[GGA-PBEsol] RuAl (#221), step running parallel to [011] on Al-terminated (100) terraces, unreconstructed, one layer high, from the vicinal (6 -1 1) surface with terraces 12.6 Å wide, second lowest-energy edge termination in PBEsol at midway chemical potentials, whose least coordinated atom is Al with 4 neighbours, with 1 more Al atom per period than the crystal and its terraces would have, for the Al atom with 4 neighbours within 3.09 Å: outward displacement from the bulk position normal to the vicinal surface = -0.29 Å, mean bond-length relaxation (d − d_bulk)/d_bulk = -5.2 %